α-technetium(III) chloride, point defect I_Cl (site 2 of 3), site fraction 1/18 by r2SCAN+rVV10 (remark: doubtful) -> c-axis lattice parameter 19.73 Å
HfPo(11-20) surface (P63/mmc), 9.3 Å thin film by MS-PBEl -> vacuum work function 3.58 eV
Sn4CuTi (P4/mcc), point defect Nb_Ti, site fraction 1/4 by DFT (PBEsol) -> average DOS within approximately ±0.4 eV of the Fermi level 0.591 states/eV per atom
Al4PAsSb2 (Amm2) by PET-OMat-S (machine-learned potential) -> volume 26.0 Å3/atom
Mn2LaBSi2 (P4/mmm) by r2SCAN+rVV10 -> average DOS within approximately ±0.4 eV of the Fermi level 0.363 states/eV per atom, degree of spin polarisation around EF -17.09 %, largest single-site spin moment (m_max) 2.801 μB
InZnBa(010) surface (C2/m), 5.0 Å thin film by DFT (r2SCAN) -> vacuum work function 2.65 eV
Zn3TiSc2(110) surface (P4/mmm), 13.7 Å thin film by DFT (PBEsol) -> average DOS within approximately ±0.2 eV of the Fermi level 1.126 states/eV per atom
2H-CuGaO2 (P63/mmc), Ti substituting for Ga, 1 in 8 by DFT (LDA) (remark: doubtful) -> net spin magnetization integrated over the cell 0.000 μB, largest single-site spin moment (m_max) 0.000 μB